DFT results

formula & symmetry & case & theory & remark & result \\
\hline
LuBi$_3$O$_6$ & R-3, No. 148 & - & DFT (r2SCAN) & - & density 8.86 g/cm³; energy above competing phases 66 meV/atom; cohesive energy 4.65 eV/atom \\
NaCu$_3$O$_2$ & Ibam, No. 72 & ion: O, by: vacancy, directions: 1 & a learned potential (on structures that it relaxed and DFT didn't) & here with no correction for the supercell's size & migration barrier for O by vacancies along the easiest path, by a learned potential 1.54 eV \\
Hf$_2$AlN MAX phase & - & - & DFT (r2SCAN) & - & volume 16 Å³ per atom \\
CuHg$_2$AlSe$_4$ & I-4, No. 82 & - & r²SCAN+rVV10 & - & shear modulus 20 GPa; Young's modulus 54 GPa \\
Cd3ZnTe4 & I-42m & - & r²SCAN+rVV10 & - & bulk modulus 45 GPa \\
silver tantalate (10-14) & R-3c, No. 167 & - & DFT (r2SCAN) & - & surface energy 1.0 J/m² \\
ScGaN2 & Pna21 & - & hybrid DFT (HSE06) & - & calculated least direct gap 4.57 eV; density 4.65 g/cm³; energy above competing phases 186 meV/atom \\
Hf2ZrO & Cc & - & DFT (r2SCAN) & - & calculated band gap 0.0 eV \\
MnFe8 & I4/mmm & - & DFT (r2SCAN) & - & largest atomic moment 3.56 μB; magnetisation 1.84 T; size of the spin polarisation at Fermi level 54 %; lead of parallel spins over the best other order -14 meV per magnetic atom \\
caesium lead bromide & Pnma, No. 62 & - & HSE06+D3 & - & energy of formation -1.4 eV per atom \\
Sr2(O2)F2 & C2/m & - & DFT (r2SCAN) & - & density 4.38 g/cm³; energy above competing phases 22 meV/atom; cohesive energy 4.98 eV/atom \\
La$_7$Ni$_3$ & P6$_3$mc, No. 186 & - & DFT (r2SCAN) & - & shear modulus 6 GPa; Young's modulus 17 GPa \\
La$_2$Pd$_4$Zn$_5$ & Fmmm, No. 69 & - & DFT (r2SCAN) & - & shear modulus 33 GPa; Young's modulus 89 GPa \\
Ba$_2$Pd$_{17}$ (11-23) & R-3m, No. 166 & - & DFT (r2SCAN) & - & surface energy 1.3 J/m² \\
La$_{12}$In$_{20}$O$_{47}$Se & P1, No. 1 & - & hybrid DFT (HSE06) & - & energy of formation -2.3 eV per atom \\
Ag$_2$MgGeS$_4$ & I-4, No. 82 & - & DFT (r2SCAN) & - & calculated least direct gap 1.74 eV \\
La$_5$SbTe$_4$ & I4/mmm, No. 139 & - & r²SCAN+rVV10 & - & shear modulus 28 GPa; Young's modulus 72 GPa \\
C$_4$N$_4$Te & P2$_1$2$_1$2$_1$, No. 19 & - & hybrid DFT (HSE06) & - & calculated least direct gap 2.25 eV; calculated band gap with spin-orbit coupling 2.26 eV \\
ZnTi$_6$N$_4$ & R-3m, No. 166 & - & DFT (r2SCAN) & - & energy of formation -1.5 eV per atom \\
Pt$_5$B$_2$ (111) & C2/c, No. 15 & - & r²SCAN+rVV10 & - & surface energy 2.0 J/m² \\
LiGe$_3$AsTe$_5$ & R3m, No. 160 & - & optB86b-vdW & - & volume 26 Å³ per atom \\
antiperovskite manganese copper nitride & Pm-3m, No. 221 & - & DFT (r2SCAN) & - & magnetisation with spins free to turn 1.22 T; lead of the lowest order, collinear or not, over parallel spins 45 meV per magnetic atom \\
HfTe$_7$Se$_8$O$_{32}$ & P1, No. 1 & - & r²SCANh & - & calculated band gap with spin-orbit coupling 4.08 eV; density 4.96 g/cm³; energy above competing phases 17 meV/atom \\
Ba$_2$ZnSi$_2$O$_7$ & C2/c, No. 15 & - & r²SCAN+rVV10 & - & density-of-states mass of the electrons 0.43 mₑ; density-of-states mass of the holes 4.24 mₑ; electrons' least distance to the next band, among the states near their edge 0.93 eV; electron mass in the lightest direction 0.43 mₑ; electron mass in the heaviest direction 0.45 mₑ; distance from the electrons' edge to the other spin's 0.00 eV \\